* tetragonal K2TaNbO6 in P4/mmm, neutral O vacancy (V_{O}) (next to 1 Nb and 1 Ta), pure-element reservoirs, 30-atom supercell: MACE-MPA-0 (machine-learned potential) formation energy E_f 4.93 eV